Computed values

Formula, Space group, Case, Theory, Remark, γ_surf [J m⁻²]
CdMg3Te4 (100), P-4m2, -, r2SCAN+rVV10, -, 0.45
Rh17S15, Pm-3m, (110) surface, r²SCAN, -, 1.26
Ga2NiGd (112), Cmcm, -, r²SCAN, -, 1.34
Al2Ca2O5 (010), Ima2, -, r²SCAN, -, 1.62
GeSi3 (001), P-4m2, -, r²SCAN, may be polar, 1.35
Ca2YNbO6, P21/c, (111) surface, r²SCAN, -, 1.21
Sn2K2Se5 (010), C2/c, -, r2SCAN+rVV10, -, 0.28
Zn2CdMg2Se5 (100), Imm2, -, r²SCAN, -, 0.45
PbCa6O8 (100), Fm-3m, -, r²SCAN, -, 0.75
Sc2C (10-13), P-3m1, -, r2SCAN+rVV10, -, 1.80
PdGe15Te8Se8 (-111), P1, -, r²SCAN, -, 0.38
Sb8Se9S3, P-1, (01-1) surface, r2SCAN+rVV10, -, 0.27
Y2TeSe2, Pnma, (101) surface, r2SCAN+rVV10, -, 0.64
Zr2Hf2O (001), P4/mmm, -, r2SCAN+rVV10, -, 1.94
Al2GaInO6 (011), Pna21, -, r²SCAN, may be polar, 1.23
Hg3Zr5 (001), P4/mmm, -, r²SCAN, -, 1.39